{"compound": "4H-SiC", "space_group": "P63mc", "system": "Sc on Si's site next to interstitial H, on the quasi-cubic site of Si, net spin 1 μB at charge -1 and 0 μB at charge -2, in a metastable form at charge -1", "method": "DD-r²SCAN", "remark": "one charge is never the lowest (negative U)", "(2-/-) level relative to the valence band maximum [eV]": 1.45, "(2-/-) level's depth below the conduction band minimum [eV]": 2.06}
{"compound": "Mo(110) covered by half a monolayer of O in 3-fold hollow sites with (2×1) periodicity", "system": "band of the symmetric C-H stretch of CH3 bonded to N (one mode per cell) at the reacting site after the step SiMe3(NMe2) → SiMe3* + NMe2*, cell area 1.1 nm²", "method": "DFT-PBEsol", "remark": "such values missed their lab check in r2SCAN+rVV10; the product may have lower forms", "ω_harm [cm-1]": 2896}
{"compound": "monoclinic hafnium oxide", "space_group": "P21/c", "system": "hafnium-site niobium paired with hafnium-site calcium (Nb_Hf–Ca_Hf), ground-state configuration in each charge state", "method": "DFT (r2SCAN)", "remark": "not checked against measurements", "ΔV_rel (q = -1, E_F = E_V) [Å3]": 4.5, "charge-state -1 relaxation volume, Fermi level pinned to the conduction band edge [Å3]": 3.7, "formation energy shift per percent of tensile biaxial (001) strain, q = -1, at E_F = E_V [meV/%]": -123, "rate of change of formation energy with axial tensile strain, stress applied along [100] only, charge -1, electron chemical potential at the valence band maximum [meV/%]": -73}
{"compound": "the reaction Ir(CH2CHCH2)3* + O* → Ir(CH2CHCH2)2(CH2CHCH)* + OH* on Ir(111) precovered with 5.0 O per nm²", "system": "1.61 nm² cell", "method": "optB88-vdW//rev-vdW-DF2", "remark": "the same calculation in rev-vdW-DF2 missed its lab check on clean surfaces' barriers; the barrier may be too high, as the path starts above the reactants' lowest state", "activation energy E_a (reference: reactants adsorbed separately) [eV]": 1.20}
{"compound": "SiO2(101) (α-cristobalite, 4.9 single silanols/nm²)", "system": "band of the rock of CH3 bonded to C (mixed with the skeletal bend at N bonded to two C and Hf; the 7th highest in wavenumber of 7 such; one mode per cell) at the reacting site after the step O-H* + Hf(NEt2)4 → O-Hf(NEt2)3* + HNEt2, cell area 1.6 nm²", "method": "r²SCAN+rVV10", "remark": "such values missed their lab check in r2SCAN+rVV10; the product may have lower forms; less sure, as it couples to atoms that were held", "ω_harm [cm-1]": 374, "ω_harm (D in place of H) [cm-1]": 321}
{"compound": "wurtzite aluminum nitride", "space_group": "P63mc", "system": "aluminum-site silicon paired with aluminum-site germanium (Si_Al–Ge_Al), charge -1, spin 1/2, about Cs symmetry, nucleus: N with 4 Al at 1.87 to 1.91 Å, 3.39 Å from the atom with the most spin, mean of 2 alike", "method": "hybrid DFT (HSE06)", "remark": "this charge is never the stable one", "¹⁴N isotropic hyperfine coupling constant [MHz]": 10.1, "dipolar hyperfine coupling T of ¹⁴N (A∥ = A_iso + 2T) [MHz]": 1.05, "¹⁴N quadrupole coupling constant e²qQ/h [MHz]": -0.14, "EFG asymmetry parameter η": 0.55, "net unpaired spin inside the atomic Voronoi polyhedron [electrons]": 0.033, "s-orbital spin population in the atom's PAW sphere [electrons]": 0.003}
{"compound": "adsorbate-free Ge(001)-(2×1)", "system": "reaction SiH4(g) → SiH3* + H* (dissociative adsorption; SiH3 goes to the Ge atom and H to the B atom) at the two atoms of one dimer (bare Ge and bare B), 2.56 nm² surface cell", "method": "RPBE//r²SCAN+rVV10", "remark": "not checked against measurements", "energy of the product relative to the separated reactants [eV]": -1.15}
{"compound": "uncovered amorphous InGaZnO4 surface", "system": "one impact of a neutral 25 eV Ar atom, at normal incidence, lateral offsets 1.57 Å from Ga (1.9 Å down from the top) and 1.76 Å from O (2.2 Å down from the top), surface at 0 K, at F_max on the projectile", "method": "RPBE on r²SCAN geometries", "remark": "not checked against measurements; one trajectory, not a mean; a learned potential made the glass", "relative potential energy (reference: substrate at rest, projectile far from the surface) [eV]": 5.90}